Calculated properties

Compound  Case  Method  Remark  Quadrupole coupling C_Q of ¹¹⁵In [MHz]
low-density amorphous InGaZnO4 (4.75 g/cm³)  In atom (bonded to 5 O; 3.48 Å from the defect) at an O vacancy holding two H (charge 0; as two H on metals; the missing O was bonded to 1 In and 3 Zn; nearest metals Zn at 1.9 Å, In at 2.0 Å, Zn at 2.1 Å, Zn at 2.9 Å and Zn at 3.1 Å)  LAK on r2SCAN geometries  such values missed their lab check, which had only other elements; a learned potential made the glass  236